LAK on r²SCAN geometries run on amorphous gallium-zinc oxide (1:2 Ga:Zn), O atom (bonded to 1 Ga and 2 Zn; 2.60 Å from the defect) at an O vacancy holding one H (charge -1; as H on metal; the missing O was bonded to 1 Ga and 3 Zn; nearest metals Zn at 1.8 Å, Zn at 1.9 Å, Ga at 2.3 Å, Zn at 2.4 Å and Zn at 3.3 Å) (remark: such values missed their lab check; a learned potential made the glass; metals trap two of the electrons, and in HSE06 such forms are almost never as stable as charge +1; includes a lasting rearrangement of the glass) finished: C_Q(¹⁷O) = 4.70 MHz
LAK on r²SCAN geometries run on amorphous indium-zinc oxide (2:1 In:Zn), O atom (bonded to 4 In at 2.12 to 2.22 Å), defect-free, quenched sample 7 (remark: such values missed their lab check; a learned potential made the glass) finished: C_Q(¹⁷O) = 2.98 MHz
DFT (r2SCAN) run on amorphous 3:2:1 indium-gallium-zinc oxide, O atom (bonded to 2 In and 1 Ga; 2.77 Å from the defect) (the lower in coupling of 2 such) at an O vacancy (charge +2; the missing O was bonded to 2 In and 1 Ga; nearest metals Ga at 2.1 Å, In at 2.4 Å, In at 2.4 Å, In at 3.5 Å and Ga at 3.7 Å) (remark: such values missed their lab check; a learned potential made the glass) finished: C_Q(¹⁷O) = 3.67 MHz, EFG asymmetry parameter η = 0.34
DFT (r2SCAN) run on amorphous In2O3 (a-In2O3), O atom (bonded to 3 In; 2.44 Å from the defect) at an O vacancy (charge +2; the missing O was bonded to 3 In; nearest metals In at 2.1 Å, In at 2.2 Å, In at 2.4 Å, In at 2.8 Å and In at 3.3 Å) (remark: such values missed their lab check; a learned potential made the glass) finished: C_Q(¹⁷O) = 5.74 MHz, EFG asymmetry parameter η = 0.12
HSE06 on r²SCAN geometries run on amorphous indium-gallium oxide (1:1 In:Ga), O atom (bonded to 3 In; 3.40 Å from the defect) at an O vacancy (charge +2; the missing O was bonded to 3 In and 1 Ga; nearest metals In at 2.3 Å, Ga at 2.4 Å, In at 2.6 Å, In at 2.8 Å and In at 3.8 Å) (remark: such values missed their lab check; a learned potential made the glass) finished: C_Q(¹⁷O) = 4.04 MHz
HSE06 on r²SCAN geometries run on amorphous In-Ga-Zn oxide (In:Ga:Zn = 1:1:4), O atom (bonded to 1 In and 3 Zn; 2.92 Å from the defect) at an O vacancy holding two H (charge 0; as two H on metals; the missing O was bonded to 2 In and 2 Zn; nearest metals In at 2.0 Å, Zn at 2.1 Å, Zn at 2.2 Å, In at 2.9 Å and Ga at 3.1 Å) (remark: such values missed their lab check; a learned potential made the glass) finished: C_Q(¹⁷O) = 2.48 MHz
HSE06 on r²SCAN geometries run on amorphous gallium-zinc oxide (1:5 Ga:Zn), O atom (bonded to 1 Ga and 3 Zn; 3.96 Å from the defect) at an O vacancy (charge +2; the missing O was bonded to 4 Zn; nearest metals Zn at 2.1 Å, Zn at 2.6 Å, Zn at 2.7 Å, Zn at 2.8 Å and Zn at 3.4 Å) (remark: such values missed their lab check; a learned potential made the glass) finished: C_Q(¹⁷O) = 2.65 MHz
DFT (r2SCAN) run on amorphous gallium-zinc oxide (2:1 Ga:Zn), O atom (neighbours Ga at 1.91 Å (which has 4 O), Zn at 1.96 Å (4 O), Zn at 1.99 Å (4 O), Ga at 2.06 Å (4 O); 2.86 Å from the defect) at interstitial H (charge -1; as H on metal; nearest metals Ga at 1.6 Å, Zn at 2.1 Å, Ga at 2.3 Å, Ga at 2.9 Å and Ga at 3.1 Å) (remark: such values missed their lab check; a learned potential made the glass; usually not the lowest form at this charge; includes a lasting rearrangement of the glass) finished: C_Q(¹⁷O) = 2.71 MHz, EFG asymmetry parameter η = 0.32
LAK on r²SCAN geometries run on amorphous In-Ga oxide (In:Ga = 1:5), O atom (bonded to 3 Ga; 3.09 Å from the defect) at an O vacancy with two H 4.0 and 5.8 Å away (charge +2; as one H on metal and a hydroxyl; the missing O was bonded to 3 Ga; the metals nearest to the vacant site are Ga at 2.1 Å, Ga at 2.2 Å, Ga at 2.6 Å, Ga at 2.8 Å and Ga at 3.0 Å) (remark: such values missed their lab check; a learned potential made the glass; includes a lasting rearrangement of the glass) finished: C_Q(¹⁷O) = 4.73 MHz
DFT (r2SCAN) run on amorphous Ga-Zn oxide (Ga:Zn = 1:1), O atom (bonded to 2 Ga and 1 Zn; 3.77 Å from the defect) at an O vacancy holding two H (charge +2; as one H on metal and a hydroxyl; the missing O was bonded to 2 Ga and 1 Zn; nearest metals Ga at 1.5 Å, Zn at 2.4 Å, Ga at 2.5 Å, Zn at 3.1 Å and Zn at 3.3 Å) (remark: such values missed their lab check; a learned potential made the glass) finished: C_Q(¹⁷O) = 4.83 MHz, EFG asymmetry parameter η = 0.58
DFT (r2SCAN) run on amorphous indium-gallium oxide (1:2 In:Ga), O atom (bonded to 3 Ga; 3.74 Å from the defect) at interstitial H (charge +1; as a hydroxyl; nearest metals Ga at 2.4 Å, In at 2.8 Å, Ga at 2.8 Å, In at 3.0 Å and Ga at 3.1 Å) (remark: such values missed their lab check; a learned potential made the glass) finished: C_Q(¹⁷O) = 6.04 MHz, EFG asymmetry parameter η = 0.24
DFT (r2SCAN) run on amorphous In-Zn oxide (In:Zn = 5:1), O atom (bonded to 4 In; 3.84 Å from the defect) at an O vacancy with one H 4.1 Å away (charge +1; as H on metal; the missing O was bonded to 4 In; the metals nearest to the vacant site are In at 2.2 Å, In at 2.3 Å, In at 2.5 Å, In at 2.7 Å and Zn at 2.9 Å) (remark: such values missed their lab check; a learned potential made the glass) finished: C_Q(¹⁷O) = 2.30 MHz, EFG asymmetry parameter η = 0.55